Computed values

Calculations on Cu2MgSe2 [P21] with r2SCAN shifted to the HSE06 gap yield a n(0) of 2.51, an electronic part of the relative permittivity (ε_el) of 6.30, an index of refraction at 589 nm of 2.74, an optical anisotropy Δn in the long-wavelength limit of 0.216, an optical anisotropy Δn (589 nm) of 0.324 and a lowest photon energy with direct absorption coefficient α_dir ≥ 1 μm⁻¹ of 1.31 eV. With r2SCAN, we obtain for Ta4Y10O25 [Pm] a cohesive energy E_c including the spin-orbit interaction of 7.28 eV atom⁻¹. Calculations on FeF2 [C2/m] with r2SCAN+U yield an effective valence band density of states (300 K) of 3.6e+21 cm⁻³, a spacing between the uppermost valence band and the next one of like spin of 0.00 eV and an absolute energy difference between the majority- and minority-spin VBMs of 0.12 eV. With r2SCAN + SOC, we obtain for C5H6N2S [C2/c] a VB spin splitting of 0.00 meV, a VB spin-splitting coefficient α of 0.00 eV Å, a SOC-induced conduction-band spin splitting of 0.00 meV and a spin-splitting parameter α of the conduction band of 0.00 eV Å. Calculations on Al5FeZr [P4/mmm] with r2SCAN yield an Im ε_inter at ħω = 0.5 eV of 46, an Im ε_inter at ħω = 0.75 eV of 24, an Im ε_inter at ħω = 1 eV of 24, an Im ε_inter at ħω = 1.25 eV of 23, an Im ε_inter at ħω = 1.5 eV of 23 and an Im ε_inter at ħω = 2 eV of 17. With r2SCAN, we obtain for Zn6La5Ca [Cmmm] a V_zz(Ca) of -0.37 ×10²¹ V/m², a quadrupole asymmetry parameter for calcium of 0.52, a Ca quadrupolar coupling magnitude of 0.367 MHz and a position of the highest-frequency peak in the calcium NQR spectrum of 0.076 MHz. With r2SCAN, we obtain for Bi3O5 [P-1] a per-atom electron population of the occupied Bi(6s) states of 1.6, a centre of gravity of the occupied Bi 6s states with respect to the top of the valence band of -8.74 eV, a per-atom electron population of the occupied Bi(6p) states of 1.3, a centre of gravity of the occupied Bi 6p states with respect to the top of the valence band of -4.01 eV, a per-atom electron population of the occupied O(2p) states of 5.0 and a centre of gravity of the occupied O 2p states with respect to the top of the valence band of -2.80 eV. With HSE06, we obtain for Li2TeO3 [P-1] a calculated VBM–CBM gap of 4.6 eV. Calculations on RbMnCoAs2 [I-4m2] with r2SCAN yield a formation energy per atom of -0.5 eV atom⁻¹. With r2SCAN, we obtain for Ag3Sc2Ca [P4/mmm] (remark: metallic, and in good metals electrons carry most of the heat) a ratio of bulk modulus to shear modulus of 2.40, a speed of sound (longitudinal) of 4.23 km/s, a transverse speed of sound of 2.19 km/s, an average acoustic velocity of 2.45 km/s, a Debye temperature θ_D of 263 K and a minimum lattice thermal conductivity of 0.62 W/(m·K). Calculations on Fe2TiV3P6O24 [P1] with r2SCAN+U yield a m* of holes at 11° from the c-axis of 3.3 m₀, a hole mass 22° off [10−1] of 6.5 m₀ and a hole mass 7° off the (010) normal of 25 m₀. With r2SCAN, we obtain for the 119Sn Mössbauer spectrum of Ti4SnS8 [R-3m] a Sn isomer shift relative to CaSnO3 or SnO2 of 3.72 mm/s, a Mössbauer quadrupole splitting of tin of 0.35 mm/s, a V_zz(Sn) of -4.24 ×10²¹ V/m² and a quadrupole asymmetry parameter for tin of 0.00.